Calculated properties

formula	space group	case	theory	remark	result
EI fragmentation C3F8 + e⁻ → [CF3]⁺ + C2F5 + 2e⁻ (gas phase)	-	parent molecule: octafluoropropane	ωB97M-V//ωB97X-D3(BJ)	-	thermochemical threshold energy at 0 K 12.92 eV
Si2 V1	P6222, No. 180	freestanding 0.35-nm-thick (10-10)-oriented thin film, 5 atomic layers, both faces Si-terminated and cut 0.64 Å above the next Si layer, 300 K, current along [1-210]	RPBE on rescaled r²SCAN geometries	not checked against measurements; functionals differ widely on its moments	ballistic conductance per width (Fermi level shifted by -0.2 eV) 3.29 G₀/nm; ballistic conductance per width (Fermi level shifted by -0.1 eV) 3.20 G₀/nm; ballistic conductance per width (Fermi level shifted by +0.1 eV) 2.60 G₀/nm; ballistic conductance per width (Fermi level shifted by +0.2 eV) 3.03 G₀/nm
substitutional Cl on the O site in amorphous In-Ga-O (In:Ga = 2:1)	-	at an O site originally bonded to Ga at 1.86 Å, Ga at 1.94 Å, In at 2.26 Å	r2SCAN meta-GGA	a learned potential made the glass; not checked against measurements; one site in one model	reaction energy of filling the O vacancy (negative if favourable) (from ½Cl2, charge 0 when empty and +1 when filled, Fermi level at the conduction band minimum) -3.06 eV; reaction energy of filling the O vacancy (negative if favourable) (from ½Cl2, charge +2 when empty and +1 when filled, Fermi level at the conduction band minimum) -1.28 eV
low-density a-InGaZnO4 (ρ = 5.24 g/cm³)	-	O atom (bonded to 1 In, 1 Ga and 1 Zn at 1.84 to 2.08 Å), defect-free, quenched sample 6	r2SCAN meta-GGA	such values missed their lab check; a learned potential made the glass	quadrupole coupling C_Q of ¹⁷O 4.91 MHz; field-gradient asymmetry η 0.68
reaction HF + Si(OH)3(N(SiH3)2) → SiF(OH)3 + SiH3(NHSiH3) in aqueous solution	-	undissociated molecules at 1 mol/L in pure water, no explicit solvent	LC-ωPBE-D3(BJ)/SMD//B3LYP-D4	checked against only a few measurements; the continuum hydrates HF too weakly	Gibbs energy of reaction at 25 °C -67.3 kJ/mol
cassiterite (SnO2)	-	N_{O}, charge +2, spin 1/2, about C1 symmetry, nucleus: O with 3 Sn at 2.07 to 2.09 Å, 2.55 Å from the atom with the most spin	PBEsol on HSE06 geometries	this charge is never the stable one	isotropic ¹⁷O hyperfine coupling a -3.07 MHz; axial ¹⁷O hyperfine coupling b (A∥ = a + 2b) -12.6 MHz; quadrupole coupling eQVzz/h of ¹⁷O 6.23 MHz; net spin on the atom (in its Voronoi cell) 0.074 electrons
wurtzite ZnO doped with 16.7% Mg on the cation sites	-	stress-free, one quasi-random Zn40Mg8O48 cell	r²SCAN+rVV10	not checked against measurements	lattice constant a 3.232 Å; lattice constant c 5.179 Å
gas-phase dissociative electron attachment e⁻ + CuCp(NH3) → Cu(NH3)⁻ + Cp	-	-	PBE0-D3(BJ)//ωB97X-D3(BJ)	not checked against measurements	thermochemical threshold energy at 0 K 2.74 eV
alpha-Al2O3	R-3c	interstitial Al, charge +3, atom: O with 5 Al at 1.85 to 2.15 Å, 1.9 Å from the defect	PBEsol ΔSCF on r²SCAN geometries	such values missed their lab check	core-level O 1s binding-energy shift (relative to the perfect crystal) 1.90 eV
Ga1 P1	-	Ti_{Ga}, charge +1, no free-carrier scattering, 1e20 defects/cm³	HSE06 (partly with r²SCAN force constants) + T-matrix and Boltzmann transport	the same calculation in r2SCAN missed its lab check on dopants that give free carriers; the defect's scattering is probably a little low; from a small supercell, whose images affect the defect strongly	reduction of the lattice thermal conductivity at 300 K 54 %; added thermal resistivity at 300 K 10 m K/kW
Cu	Fm-3m	cleavage through a sheet of Fe on Cu sites in the (111) plane, 4.52 Fe per nm² or 1 per 4 primitive cells of the plane, neutral cell, cut between atomic planes 2.06 Å apart	r2SCAN meta-GGA	-	traction (at a rigid opening of 2.2 Å) 4.16 GPa
ordered In0.125Al0.875N	Cm, No. 8	Ti_{In}, an ordered alloy	DD-RSH-CAM	this method missed its lab check on levels	zero phonon line (hole capture at charge 0) 3.89 eV; relaxation energy (hole capture at charge 0) 0.92 eV; mean phonon energy (hole capture at charge 0) 89 meV; lower bound on the Huang Rhys factor (hole capture at charge 0) 10.4; classical barrier to nonradiative capture (hole capture at charge 0) 2.38 eV; emission peak if radiative (hole capture at charge 0) 2.96 eV